{"formula": "m-HfO₂", "case": "magnesium atom occupying a hafnium lattice site complexed with a niobium atom occupying a hafnium lattice site (MgHf–NbHf), charge -2, spin 1/2, about C1 symmetry, nucleus: Hf with 7 O at 1.99 to 2.28 Å, 3.38 Å from the atom with the most spin", "xc": "HSE", "remark": "hardly checked against measurements for such a metal; the isotropic part lacks core polarization", "isotropic ¹⁷⁷Hf hyperfine coupling a [MHz]": 28.1, "axial ¹⁷⁷Hf hyperfine coupling b (A∥ = a + 2b) [MHz]": 0.63}
{"formula": "HfZrO4", "sg": "Pc", "case": "La on Hf's site next to W on Hf's site, polar orthorhombic phase, Hf and Zr in alternate (001) planes, charge -1, spin 1, about C1 symmetry, nucleus: Hf with 7 O at 2.04 to 2.24 Å, 3.48 Å from the atom with the most spin", "xc": "PBEsol on HSE06 geometries", "remark": "hardly checked against measurements for such a metal; the isotropic part lacks core polarization", "isotropic ¹⁷⁷Hf hyperfine coupling a [MHz]": 8.17, "axial ¹⁷⁷Hf hyperfine coupling b (A∥ = a + 2b) [MHz]": 0.42}